First-principles data

Q: What does r2SCAN+rVV10 give for KPt2S3 (space group R-3m)?
A: The E_form is -0.8 eV atom⁻¹.

Task: estimate the r2SCAN+D4 result for CdI2-type RhTe2.
Answer: compression modulus 58 GPa

Task: estimate the r2SCAN+rVV10, from the elastic constants result for wurtz-stannite SnCdLi2S4.
Answer: longitudinal elastic wave velocity of the polycrystalline aggregate 4.27 km s⁻¹, polycrystalline transverse sound velocity 2.15 km s⁻¹ and elastic Debye temperature 253 K

Task: estimate the B3LYP, of the electrons alone, at long wavelengths result for Ruddlesden–Popper Zr2Ba3O7.
Answer: birefringence δ 0.013 and refractive index (RI) 1.996

Task: estimate the PBEsol result for the manganese aluminum carbide Mn3AlC (space group Pm-3m).
Answer: volume per atom 11 Å³/atom

Q: What does GLLB-SC give for GeSiTe3 (space group C2/m)?
A: The calculated difference between the direct and fundamental band gaps (GLLB-SC) is 0.00 eV.

Task: estimate the r²SCAN result for the (001) surface plane of strontium niobium oxide Sr4Nb25O40 (space group P2/m).
Answer: WF 4.4 eV

Task: estimate the r²SCAN result for Sr2Ga2TaSbO10 (space group P2/c).
Answer: E_form -2.6 eV atom⁻¹